Task: estimate the optB88-vdW//rev-vdW-DF2 result for CH2CCH2* → CH2CCH* + H* on Ru(0001) (remark: the same calculation in rev-vdW-DF2 missed its lab check).
Answer: activation barrier relative to the adsorbed reactant 0.46 eV and E_a,app (from the gas-phase reactant) -1.96 eV

Q: What does r2SCAN+rVV10 give for monoclinic (P21/c) Hf0.5Zr0.5O2 with Te on 6.25% of the cation sites (stress-free, one quasi-random Hf15Zr15Te2O64 cell)?
A: The Te effective coordination number is 4.0, the mean bond length of tellurium atoms is 2.023 Å, the Hf effective coordination number is 6.7, the mean bond length of hafnium atoms is 2.131 Å, the Zr effective coordination number is 6.7 and the mean bond length of zirconium atoms is 2.142 Å.